{"compound": "RuH(PF₂)(PF₃)(ads) → Ru(PF₂)(PF₃)(ads) + H(ads) on the Ru(0001) surface", "method": "rev-vdW-DF2", "r(Ru···H) of the scissile bond in the transition structure [Å]": 2.51, "modulus of the imaginary harmonic frequency of the transition structure on a rigid slab [cm⁻¹]": 300, "net charge on the adsorbate at the saddle point (Bader partitioning) [e]": -0.41, "ZPE difference between transition state and initial state [eV]": -0.06}